Calculated properties

formula & case & method & average partial charge from Bader analysis of 4 oxygen atoms 1.7 Å away from the defect center [e] & average partial charge from Bader analysis of 4 silicon atoms 3.1 Å away from the defect center [e] & average partial charge from Bader analysis of 3 oxygen atoms 3.5 Å away from the defect center [e] & average partial charge from Bader analysis of 3 oxygen atoms 3.6 Å away from the defect center [e] & Bader partial charge q on one oxygen atom lying 4.0 Å from the defect center [e] \\
\hline
α-quartz silicon dioxide & Al_Si, in the q = -1 charge state & DFT (r2SCAN) & -1.61 & 3.22 & -1.62 & -1.62 & -1.62 \\